Task: estimate the r2SCAN meta-GGA result for Eu$_{3}$BrCl$_{5}$ (space group No. 156).
Answer: E$_{f}$ -2.67 eV per atom

Q: What does constrained RPA (on r2SCAN's bands without spin) give for CuHBr2F (space group #62) (bands: r2scan)?
A: The partially screened Coulomb interaction U of the frontier d bands (cRPA) is 2.1 eV, the U/W for the frontier d manifold in the constrained random-phase approximation is 1.32 and the ratio (cost of electron transfer between two ions)/(orbital broadening by hopping) is 1.48.

Q: What does r2SCAN meta-GGA give for barium imide (space group No. 62)?
A: The ρ$_{calc}$ is 4.75 g/cm³, the decomposition energy (negative if stable) is -77 meV/atom and the cohesive energy E$_{c}$ is 3.79 eV per atom.

Task: estimate the r2SCAN meta-GGA result for IrLiB (space group No. 70).
Answer: E$_{f}$ -0.57 eV per atom

Task: estimate the r2SCAN meta-GGA result for MgCaLi$_{2}$F$_{6}$ (space group No. 4).
Answer: mean atomic volume 11.1 Å³ per atom

Q: What does r2SCAN+U give for V2O3F (space group Pc)?
A: The maximum atomic magnetic moment μ$_{max}$ is 1.36 Bohr magnetons, the spontaneous magnetization is 0.56 T and the lowest energy among non-FM spin configurations, referenced to FM is 15 meV per magnetic atom.

Q: What does r2SCAN+U give for crednerite MnCuO$_{2}$?
A: The E$_{f}$ is -1.50 eV per atom.

Task: estimate the r2SCAN+rVV10 result for BiBa$_{2}$O$_{3}$I (space group No. 12).
Answer: E$_{f}$ -2.17 eV per atom

Q: What does r2SCAN+U give for FeCuCl$_{4}$ (space group No. 82)?
A: The mean atomic volume is 25.3 Å³ per atom.

Q: What does DFT (PBE) give for Fe$_{2}$SmSiC (space group No. 63)?
A: The bulk modulus B$_{0}$ is 157 GPa.

Q: What does r2SCAN+U give for TcVLaCaO$_{6}$ (space group No. 7)?
A: The net spin moment is 0.10 Bohr magnetons per atom.

Task: estimate the r2SCAN meta-GGA result for BaSr3Nb2Mo2O12 (space group R32).
Answer: E$_{f}$ -2.90 eV per atom